DFT results

At the HSE06 level, Sr2LiAgP2 (space group Pmm2) shows a volume of 23.1 Å³ per atom.